Simulation summary

## the aqueous cleavage of the Si-As bond of Si(OH)3-AsH2 (a cluster model of arsenic-doped silicon) by F⁻, 3 further explicit waters, etchant at 1 mol/L, associative path
ωB97M-V/SMD//B3LYP-D4 results
remark: this method missed its lab check
electronic energy of the reactant complex relative to the separated reactants: -59.7 kJ/mol
electronic energy of the first transition state relative to the separated reactants (Si-F forms): -39.9 kJ/mol
electronic energy of the first intermediate relative to the separated reactants (adduct): -52.8 kJ/mol
electronic energy of the second transition state relative to the separated reactants (Si-As breaks): -50.7 kJ/mol
electronic energy of the second intermediate relative to the separated reactants (with the bond broken and a new group on the center): -71.5 kJ/mol
electronic energy of the third transition state relative to the separated reactants (H transfer): -50.9 kJ/mol

## Si-Si bond oxidation by peracetic acid in water (Si cluster model SiH2(OH)-Si(SiH3)3), 3 more waters included explicitly, 1 mol dm⁻³ etchant, oxidation proceeds stepwise
ωB97M-V/SMD//B3LYP-D4 results
remark: this method missed its lab check
electronic energy of the reactant complex relative to the separated reactants: -43.5 kJ/mol
electronic energy of the first transition state relative to the separated reactants (Si-O forms and H transfer): 6.8 kJ/mol
electronic energy of the intermediate relative to the separated reactants (adduct): -5.6 kJ/mol
electronic energy of the second transition state relative to the separated reactants (Si-O forms, Si-Si breaks and O-O breaks): 7.5 kJ/mol
electronic energy of the product complex relative to the separated reactants: -556.5 kJ/mol

## NH3-assisted oxidation by H2O2 in water of the Ge-Si bond in a Ge(SiH3)(OH)2-SiH3 cluster representing SiGe, 3 extra explicit H2O, preassociated etchant at 1 mol/L, multistep oxidation
ωB97M-V/SMD//B3LYP-D4 results
remark: this method missed its lab check
electronic energy of the reactant complex relative to the separated reactants: -44.7 kJ/mol
electronic energy of the first transition state relative to the separated reactants (Si-O forms and H transfer): -8.7 kJ/mol
electronic energy of the first intermediate relative to the separated reactants (with the bond whole): -53.2 kJ/mol
electronic energy of the second transition state relative to the separated reactants (Ge-Si breaks): -28.0 kJ/mol
electronic energy of the second intermediate relative to the separated reactants (with the bond broken and nothing in its place): -56.9 kJ/mol
electronic energy of the third transition state relative to the separated reactants (Ge-O forms, Si-O forms and O-O breaks): -2.0 kJ/mol

## two-HF pathway for Si–N cleavage of the silicon nitride model cluster Si(OH)3-N(SiH3)2 in water, 3 more waters included explicitly, 1 mol dm⁻³ etchant with its components already associated, proceeds associatively
ωB97M-V/SMD//B3LYP-D4 results
remark: this method missed its lab check
electronic energy of the reactant complex relative to the separated reactants: -40.9 kJ/mol
electronic energy of the first transition state relative to the separated reactants (Si-F forms): -9.4 kJ/mol
electronic energy of the first intermediate relative to the separated reactants (adduct): -38.5 kJ/mol
electronic energy of the second transition state relative to the separated reactants (H transfer): -36.4 kJ/mol
electronic energy of the second intermediate relative to the separated reactants (adduct): -52.3 kJ/mol
electronic energy of the third transition state relative to the separated reactants (H transfer): -15.1 kJ/mol

## Ga-As bond breaking by H2O in the water-solvated Ga(OH)2(H2O)-AsH2 cluster model of GaAs, hydrolytic cleavage in neat water with 2 additional explicit waters
ωB97M-V/SMD//B3LYP-D4 results
remark: this method missed its lab check; includes the metal's uptake of water; the metal may hold too few waters
electronic energy of the reactant complex relative to the separated reactants: -61.3 kJ/mol
electronic energy of the first transition state relative to the separated reactants (H transfer): 29.4 kJ/mol
electronic energy of the intermediate relative to the separated reactants (with the bond whole and no new group other than water on the metal): -16.3 kJ/mol
electronic energy of the second transition state relative to the separated reactants (Ga-As breaks): -25.0 kJ/mol
electronic energy of the product complex relative to the separated reactants: -36.5 kJ/mol

## aqueous cleavage of the Si-O bond of SiF3-OSi(CH3)3 (a cluster model of a silylated oxide or low-k film) by HF with H3O⁺, 3 more waters included explicitly, 1 mol dm⁻³ etchant with its components already associated, proceeds associatively
ωB97M-V/SMD//B3LYP-D4 results
remark: this method missed its lab check
electronic energy of the reactant complex relative to the separated reactants: -32.3 kJ/mol
electronic energy of the first transition state relative to the separated reactants (Si-F forms and H transfer): -22.9 kJ/mol
electronic energy of the first intermediate relative to the separated reactants (adduct): -49.5 kJ/mol
electronic energy of the second transition state relative to the separated reactants (H transfer): -34.6 kJ/mol
electronic energy of the second intermediate relative to the separated reactants (adduct): -46.0 kJ/mol
electronic energy of the third transition state relative to the separated reactants (Si-O forms): -45.3 kJ/mol

## aqueous cleavage of the Si-O bond of Si(OSiH3)3-OH (a cluster model of SiO2) by OH⁻, 3 additional explicit H₂O, etchant at 1 mol L⁻¹, associative reaction path
ωB97M-V/SMD//B3LYP-D4 results
remark: this method missed its lab check
electronic energy of the reactant complex relative to the separated reactants: -94.0 kJ/mol
electronic energy of the first transition state relative to the separated reactants (Si-O forms and 2 H transfers): -33.3 kJ/mol
electronic energy of the intermediate relative to the separated reactants (adduct): -98.1 kJ/mol
electronic energy of the second transition state relative to the separated reactants (Si-O breaks and 2 H transfers): -32.3 kJ/mol
electronic energy of the product complex relative to the separated reactants: -92.7 kJ/mol

## Si–N bond cleavage by aqueous HF2⁻ in the silicon nitride cluster model Si(NH2)3-NHSiF3, 3 additional explicit H₂O, etchant at 1 mol L⁻¹, associative reaction path
ωB97M-V/SMD//B3LYP-D4 results
remark: this method missed its lab check
electronic energy of the reactant complex relative to the separated reactants: -46.6 kJ/mol
electronic energy of the first transition state relative to the separated reactants (Si-F forms): -30.4 kJ/mol
electronic energy of the first intermediate relative to the separated reactants (adduct): -117.4 kJ/mol
electronic energy of the second transition state relative to the separated reactants (2 H transfers): -18.4 kJ/mol
electronic energy of the second intermediate relative to the separated reactants (adduct): -30.0 kJ/mol
electronic energy of the third transition state relative to the separated reactants (Si-N breaks and H transfer): -19.1 kJ/mol

## B(OH)2–NHSiH3 + H3O⁺(aq) (B–N acid hydrolysis, SiBN cluster model), 3 additional explicit H₂O, etchant at 1 mol L⁻¹, associative reaction path
ωB97M-V/SMD//B3LYP-D4 results
remark: this method missed its lab check
electronic energy of the reactant complex relative to the separated reactants: -35.5 kJ/mol
electronic energy of the first transition state relative to the separated reactants (B-O forms): -20.2 kJ/mol
electronic energy of the first intermediate relative to the separated reactants (adduct): -48.7 kJ/mol
electronic energy of the second transition state relative to the separated reactants (H transfer): -38.1 kJ/mol
electronic energy of the second intermediate relative to the separated reactants (adduct): -46.5 kJ/mol
electronic energy of the third transition state relative to the separated reactants (B-N breaks): -26.5 kJ/mol

## aqueous Si(OH)3-OPO(OH)2 + OH⁻ reaction (Si–O cleavage, cluster model of phosphosilicate glass), 3 additional explicit H₂O, etchant at 1 mol L⁻¹, associative reaction path
ωB97M-V/SMD//B3LYP-D4 results
remark: this method missed its lab check
electronic energy of the reactant complex relative to the separated reactants: -179.8 kJ/mol
electronic energy of the first transition state relative to the separated reactants (Si-O forms and H transfer): -124.4 kJ/mol
electronic energy of the intermediate relative to the separated reactants (adduct): -146.8 kJ/mol
electronic energy of the second transition state relative to the separated reactants (Si-O breaks): -136.9 kJ/mol
electronic energy of the product complex relative to the separated reactants: -172.9 kJ/mol

## cleavage of the Si–Ge bond by HF in water for the SiH(GeH3)(OH)-GeH3 cluster model of SiGe, 3 additional explicit H₂O, etchant at 1 mol L⁻¹, associative reaction path
ωB97M-V/SMD//B3LYP-D4 results
remark: this method missed its lab check
electronic energy of the reactant complex relative to the separated reactants: -37.6 kJ/mol
electronic energy of the first transition state relative to the separated reactants (Si-F forms and 2 H transfers): 2.1 kJ/mol
electronic energy of the first intermediate relative to the separated reactants (adduct): -7.5 kJ/mol
electronic energy of the second transition state relative to the separated reactants (Si-Ge breaks): 10.1 kJ/mol
electronic energy of the second intermediate relative to the separated reactants (with the bond broken and a new group on the center): 3.1 kJ/mol
electronic energy of the third transition state relative to the separated reactants (2 H transfers): 17.1 kJ/mol

## oxidation of the Ga–N bond in the GaN cluster model GaCl2(H2O)-NH2 by H2O2 in aqueous solution, 3 more waters included explicitly, 1 mol dm⁻³ etchant, oxidation proceeds stepwise
ωB97M-V/SMD//B3LYP-D4 results
remark: this method missed its lab check; includes the metal's uptake of water; the metal may hold too few waters
electronic energy of the reactant complex relative to the separated reactants: -45.0 kJ/mol
electronic energy of the first transition state relative to the separated reactants (Ga-O forms and 3 H transfers): 11.5 kJ/mol
electronic energy of the intermediate relative to the separated reactants (with the bond whole and a new group other than water on the metal): -33.7 kJ/mol
electronic energy of the product complex relative to the separated reactants: -132.9 kJ/mol

## SiH(GeH3)2-H + H2O (aqueous Si-H cleavage, SiGe cluster model), +3 explicit H2O, pure H2O, direct, no adduct
ωB97M-V/SMD//B3LYP-D4 results
remark: this method missed its lab check
electronic energy of the reactant complex relative to the separated reactants: -24.3 kJ/mol
electronic energy of the transition state relative to the separated reactants (Si-O forms, Si-H breaks and 4 H transfers): 91.7 kJ/mol
electronic energy of the product complex relative to the separated reactants: -49.5 kJ/mol

## Si–Si bond oxidation by H2O2 in water (SiH2(OH)-Si(GeH3)3 cluster model of SiGe), 3 more waters included explicitly, 1 mol dm⁻³ etchant, oxidation proceeds stepwise
ωB97M-V/SMD//B3LYP-D4 results
remark: this method missed its lab check
electronic energy of the reactant complex relative to the separated reactants: -43.0 kJ/mol
electronic energy of the first transition state relative to the separated reactants (Si-O forms and 2 H transfers): 15.0 kJ/mol
electronic energy of the first intermediate relative to the separated reactants (adduct): 13.9 kJ/mol
electronic energy of the second transition state relative to the separated reactants (2 H transfers): 11.7 kJ/mol
electronic energy of the second intermediate relative to the separated reactants (adduct): -26.4 kJ/mol
electronic energy of the third transition state relative to the separated reactants (Si-O forms, Si-Si breaks, O-O breaks and 2 H transfers): 36.6 kJ/mol

## oxidation of the Ge–Ge bond in the Ge model cluster GeH2(GeH3)-GeH3 by aqueous HOCl, 3 additional explicit water molecules, 1 M etchant, single-step oxidation
ωB97M-V/SMD//B3LYP-D4 results
remark: this method missed its lab check
electronic energy of the reactant complex relative to the separated reactants: -26.1 kJ/mol
electronic energy of the transition state relative to the separated reactants (2 Ge-O bonds form, Ge-Ge breaks, O-Cl breaks and H transfer): 96.2 kJ/mol
electronic energy of the product complex relative to the separated reactants: -324.7 kJ/mol

## oxidation of the Si-Si bond in the silicon cluster model SiH2(SiH3)-SiH3 by HOCl in aqueous solution, 3 additional explicit water molecules, 1 M etchant, single-step oxidation
ωB97M-V/SMD//B3LYP-D4 results
remark: this method missed its lab check
electronic energy of the reactant complex relative to the separated reactants: -20.3 kJ/mol
electronic energy of the transition state relative to the separated reactants (2 Si-O bonds form, Si-Si breaks, O-Cl breaks and 2 H transfers): 56.7 kJ/mol
electronic energy of the product complex relative to the separated reactants: -453.5 kJ/mol

## the aqueous oxidation of the Si-Si bond of Si(OH)3-SiH2OH (a cluster model of silicon) by HO2⁻, 3 further explicit waters, etchant at 1 mol/L, multistep oxidation
ωB97M-V/SMD//B3LYP-D4 results
remark: this method missed its lab check
electronic energy of the reactant complex relative to the separated reactants: -91.2 kJ/mol
electronic energy of the first intermediate relative to the separated reactants (with the bond whole): -88.9 kJ/mol
electronic energy of the second transition state relative to the separated reactants (Si-O forms and Si-O breaks): -68.8 kJ/mol
electronic energy of the second intermediate relative to the separated reactants (adduct): -82.9 kJ/mol
electronic energy of the third transition state relative to the separated reactants (Si-O forms, Si-Si breaks, O-O breaks and H transfer): -61.9 kJ/mol
electronic energy of the product complex relative to the separated reactants: -677.6 kJ/mol

## Si(OH)3-NH2 + HCl reaction in water (Si–N bond breaking, silicon nitride cluster model), 3 more waters included explicitly, 1 mol dm⁻³ etchant with its components already associated, proceeds associatively
ωB97M-V/SMD//B3LYP-D4 results
remark: this method missed its lab check
electronic energy of the reactant complex relative to the separated reactants: -90.7 kJ/mol
electronic energy of the first transition state relative to the separated reactants (Si-Cl forms): -67.2 kJ/mol
electronic energy of the intermediate relative to the separated reactants (adduct): -77.4 kJ/mol
electronic energy of the second transition state relative to the separated reactants (Si-N breaks): -32.0 kJ/mol
electronic energy of the product complex relative to the separated reactants: -68.2 kJ/mol

## Si–Si scission by H2O(l) at SiHF-Si in a Si(100) cluster model (edge site, H-terminated Si10 cage), associative pathway in pure water, 3 extra explicit H2O
ωB97M-V/SMD//B3LYP-D4 results
remark: this method missed its lab check
electronic energy of the reactant complex relative to the separated reactants: -28.6 kJ/mol
electronic energy of the first transition state relative to the separated reactants (Si-O forms and 2 H transfers): 15.8 kJ/mol
electronic energy of the first intermediate relative to the separated reactants (adduct): 6.3 kJ/mol
electronic energy of the second transition state relative to the separated reactants (Si-Si breaks): 27.7 kJ/mol
electronic energy of the second intermediate relative to the separated reactants (with the bond broken and a new group on the center): 20.3 kJ/mol
electronic energy of the third transition state relative to the separated reactants (2 H transfers): 37.1 kJ/mol

## aqueous cleavage of the Sn-O bond of Sn(OH)3-OZn(OH)(H2O)2 (a cluster model of an oxide of In, Ga, Zn or Sn, such as IGZO or ITO) by HF with H3O⁺, 1 M pre-complexed etchant, +3 explicit H2O, new metal-ligand bond forms first
ωB97M-V/SMD//B3LYP-D4 results
remark: this method missed its lab check; includes the metal's uptake of water; the metal may hold too few waters; forms with a further bridge, which can be much lower, were left out
electronic energy of the reactant complex relative to the separated reactants: -211.1 kJ/mol
electronic energy of the first transition state relative to the separated reactants (Sn-F forms): -205.0 kJ/mol
electronic energy of the first intermediate relative to the separated reactants (with the bond whole and a new group other than water on the metal): -265.8 kJ/mol
electronic energy of the second transition state relative to the separated reactants (2 H transfers): -221.0 kJ/mol
electronic energy of the second intermediate relative to the separated reactants (with the bond whole and a new group other than water on the metal): -233.8 kJ/mol
electronic energy of the third transition state relative to the separated reactants (Sn-O breaks): -226.2 kJ/mol

## aqueous cleavage of the Sn-O bond of Sn(OH)3-OZn(OH)(H2O)2 (a cluster model of an oxide of In, Ga, Zn or Sn, such as IGZO or ITO) by water, hydrolytic cleavage in neat water with 3 additional explicit waters
ωB97M-V/SMD//B3LYP-D4 results
remark: this method missed its lab check; includes the metal's uptake of water; the metal may hold too few waters; forms with a further bridge, which can be much lower, were left out
electronic energy of the reactant complex relative to the separated reactants: -160.6 kJ/mol
electronic energy of the transition state relative to the separated reactants (Sn-O breaks): -108.0 kJ/mol
electronic energy of the product complex relative to the separated reactants: -122.1 kJ/mol

## the aqueous oxidation of the Si-Si bond of Si(OH)3-SiH3 (a cluster model of silicon) by H2O2, 3 further explicit waters, etchant at 1 mol/L, multistep oxidation
ωB97M-V/SMD//B3LYP-D4 results
remark: this method missed its lab check
electronic energy of the reactant complex relative to the separated reactants: -43.1 kJ/mol
electronic energy of the first transition state relative to the separated reactants (Si-O forms and H transfer): 9.9 kJ/mol
electronic energy of the first intermediate relative to the separated reactants (adduct): 7.2 kJ/mol
electronic energy of the second transition state relative to the separated reactants (H transfer): 6.9 kJ/mol
electronic energy of the second intermediate relative to the separated reactants (adduct): -6.3 kJ/mol
electronic energy of the third transition state relative to the separated reactants (Si-O forms, Si-Si breaks, O-O breaks and 2 H transfers): 43.8 kJ/mol

## cleavage of the Si–Si bond in the Si cluster model Si(SiH3)2(OH)-SiH3 by aqueous OH⁻, 1 further explicit water, etchant at 1 mol/L, associative path
ωB97M-V/SMD//B3LYP-D4 results
remark: this method missed its lab check; with so few waters the separated reactants lie too high, so the etchant seems too reactive
electronic energy of the reactant complex relative to the separated reactants: -82.7 kJ/mol
electronic energy of the first transition state relative to the separated reactants (Si-O forms and H transfer): -34.2 kJ/mol
electronic energy of the first intermediate relative to the separated reactants (adduct): -73.0 kJ/mol
electronic energy of the second transition state relative to the separated reactants (Si-Si breaks): -52.6 kJ/mol
electronic energy of the second intermediate relative to the separated reactants (with the bond broken and a new group on the center): -77.3 kJ/mol
electronic energy of the third transition state relative to the separated reactants (H transfer): -55.6 kJ/mol

## aqueous cleavage of the Ge-O bond of Ge(GeH3)3-OH (a cluster model of germanium) by HF2⁻, 3 additional explicit H₂O, etchant at 1 mol L⁻¹, associative reaction path
ωB97M-V/SMD//B3LYP-D4 results
remark: this method missed its lab check
electronic energy of the reactant complex relative to the separated reactants: -38.8 kJ/mol
electronic energy of the first transition state relative to the separated reactants (Ge-F forms and 2 H transfers): 8.6 kJ/mol
electronic energy of the first intermediate relative to the separated reactants (adduct): -42.7 kJ/mol
electronic energy of the second transition state relative to the separated reactants (H transfer): -11.8 kJ/mol
electronic energy of the second intermediate relative to the separated reactants (adduct): -21.4 kJ/mol
electronic energy of the third transition state relative to the separated reactants (Ge-O breaks and 2 H transfers): 3.6 kJ/mol

## cleavage of the Si–N bond by aqueous HF2⁻ in the Si(NH2)3-NHSi(CH3)3 cluster model of SiCN, 3 additional explicit H₂O, etchant at 1 mol L⁻¹, associative reaction path
ωB97M-V/SMD//B3LYP-D4 results
remark: this method missed its lab check
electronic energy of the reactant complex relative to the separated reactants: -58.1 kJ/mol
electronic energy of the first transition state relative to the separated reactants (Si-F forms): -47.2 kJ/mol
electronic energy of the first intermediate relative to the separated reactants (adduct): -105.4 kJ/mol
electronic energy of the second transition state relative to the separated reactants (H transfer): -52.2 kJ/mol
electronic energy of the second intermediate relative to the separated reactants (adduct): -57.7 kJ/mol
electronic energy of the third transition state relative to the separated reactants (H transfer): -43.6 kJ/mol

## Si–O bond cleavage in Si(OH)3-OSiH3 (SiO2 cluster model) by two HF molecules in aqueous solution, 3 more waters included explicitly, 1 mol dm⁻³ etchant with its components already associated, proceeds associatively
ωB97M-V/SMD//B3LYP-D4 results
remark: this method missed its lab check
electronic energy of the reactant complex relative to the separated reactants: -42.0 kJ/mol
electronic energy of the first transition state relative to the separated reactants (Si-F forms and H transfer): -17.3 kJ/mol
electronic energy of the first intermediate relative to the separated reactants (adduct): -34.9 kJ/mol
electronic energy of the second transition state relative to the separated reactants (3 H transfers): -24.6 kJ/mol
electronic energy of the second intermediate relative to the separated reactants (adduct): -34.0 kJ/mol
electronic energy of the third transition state relative to the separated reactants (Si-O breaks): -28.9 kJ/mol

## the aqueous cleavage of the Ge-Si bond of GeH(OH)2-SiH3 (a cluster model of SiGe) by HF2⁻, 3 further explicit waters, etchant at 1 mol/L, direct path with no adduct
ωB97M-V/SMD//B3LYP-D4 results
remark: this method missed its lab check
electronic energy of the reactant complex relative to the separated reactants: -47.9 kJ/mol
electronic energy of the first transition state relative to the separated reactants (Ge-F forms, Ge-Si breaks and 2 H transfers): 81.6 kJ/mol
electronic energy of the intermediate relative to the separated reactants (with the bond broken and a new group on the center): 74.6 kJ/mol
electronic energy of the second transition state relative to the separated reactants (3 H transfers): 85.9 kJ/mol
electronic energy of the product complex relative to the separated reactants: -94.8 kJ/mol

## aqueous cleavage of the Si-O bond of SiF3-OSO2OH (a cluster model of SiO2 in sulfuric acid) by water (helped by H3PO4), 3 additional explicit H₂O, etchant at 1 mol L⁻¹, associative reaction path
ωB97M-V/SMD//B3LYP-D4 results
remark: this method missed its lab check
electronic energy of the reactant complex relative to the separated reactants: -106.4 kJ/mol
electronic energy of the first transition state relative to the separated reactants (Si-O forms): -99.4 kJ/mol
electronic energy of the first intermediate relative to the separated reactants (adduct): -116.9 kJ/mol
electronic energy of the second transition state relative to the separated reactants (Si-O forms): -99.1 kJ/mol
electronic energy of the second intermediate relative to the separated reactants (adduct): -145.6 kJ/mol
electronic energy of the third transition state relative to the separated reactants (H transfer): -123.3 kJ/mol

## the aqueous cleavage of the Si-F bond of Si(OH)3-F by NH3, 3 further explicit waters, etchant at 1 mol/L, associative path
ωB97M-V/SMD//B3LYP-D4 results
remark: this method missed its lab check
electronic energy of the reactant complex relative to the separated reactants: -57.2 kJ/mol
electronic energy of the first transition state relative to the separated reactants (Si-N forms): -32.5 kJ/mol
electronic energy of the intermediate relative to the separated reactants (adduct): -63.0 kJ/mol
electronic energy of the second transition state relative to the separated reactants (Si-F breaks): -5.0 kJ/mol
electronic energy of the product complex relative to the separated reactants: -9.4 kJ/mol

## cleavage of the Si–Si bond in the Si cluster model SiH2(OH)-SiF3 by aqueous HF2⁻, 3 additional explicit H₂O, etchant at 1 mol L⁻¹, associative reaction path
ωB97M-V/SMD//B3LYP-D4 results
remark: this method missed its lab check
electronic energy of the reactant complex relative to the separated reactants: -56.7 kJ/mol
electronic energy of the first transition state relative to the separated reactants (Si-F forms): -37.5 kJ/mol
electronic energy of the first intermediate relative to the separated reactants (adduct): -66.7 kJ/mol
electronic energy of the second transition state relative to the separated reactants (Si-Si breaks): -62.8 kJ/mol
electronic energy of the second intermediate relative to the separated reactants (with the bond broken and a new group on the center): -72.6 kJ/mol
electronic energy of the third transition state relative to the separated reactants (Si-F forms and H transfer): -58.5 kJ/mol

## aqueous cleavage of the Si-H bond of Si(OSiH3)(SiH3)(OH)-H (a cluster model of silicon with oxygen) by F⁻, 3 additional explicit H₂O, etchant at 1 mol L⁻¹, associative reaction path
ωB97M-V/SMD//B3LYP-D4 results
remark: this method missed its lab check
electronic energy of the reactant complex relative to the separated reactants: -45.8 kJ/mol
electronic energy of the first transition state relative to the separated reactants (Si-F forms): -40.3 kJ/mol
electronic energy of the intermediate relative to the separated reactants (adduct): -53.9 kJ/mol
electronic energy of the second transition state relative to the separated reactants (Si-H breaks and 2 H transfers): 8.5 kJ/mol
electronic energy of the product complex relative to the separated reactants: -105.5 kJ/mol

## cleavage of the Si–O bond in Si(CH3)(OH)2-OH, a molecular model of low-k organosilicate glass, by aqueous HF, 3 additional explicit H₂O, etchant at 1 mol L⁻¹, associative reaction path
ωB97M-V/SMD//B3LYP-D4 results
remark: this method missed its lab check
electronic energy of the reactant complex relative to the separated reactants: -35.0 kJ/mol
electronic energy of the first transition state relative to the separated reactants (Si-F forms and H transfer): 14.1 kJ/mol
electronic energy of the first intermediate relative to the separated reactants (adduct): -4.0 kJ/mol
electronic energy of the second transition state relative to the separated reactants (2 H transfers): 3.0 kJ/mol
electronic energy of the second intermediate relative to the separated reactants (adduct): -34.6 kJ/mol
electronic energy of the third intermediate relative to the separated reactants (adduct): -37.2 kJ/mol